1. pristine TiN(100) after an uptake of 11.2 H atoms nm⁻², recoil ejection of TiH from the surface, kick along the outward normal to the group TiH as a whole, which has 4 Ti-N and 1 Ti-H bonds to the surface and whose Ti lies 2.67 Å below the highest atom, 0.71 nm² cell at 0 K, one trajectory after a recoil of 8.857 eV: r2SCAN molecular dynamics change in TiH height from 0 to 107.63 fs 3.52 angstrom, change in TiH height from 0 to 139.13 fs 4.01 angstrom, change in TiH height from 0 to 176.63 fs 4.52 angstrom, change in TiH height from 0 to 218.63 fs 5.02 angstrom